Computed values

Calculations on In5Al3N4As4 (R3m) with MS-B86bl (remark: doubtful: it includes the strain energy of another functional's geometry) yield an energy of formation of 0.00 eV per atom. With PBEsol, we obtain for Cs5AuAsP (R-3m) (R-3m order with 100% unlike pairs) an energy of formation of -0.38 eV per atom. Calculations on Cs5KAs2 (cesium potassium arsenide) (P-6m2) with SevenNet-0 (machine-learned potential) yield an energy of formation of -0.29 eV per atom. With PBEsol, we obtain for Cd3Hg2ZnS6 (cadmium mercury zinc sulfide) (P3m1) an energy of formation of -0.51 eV per atom.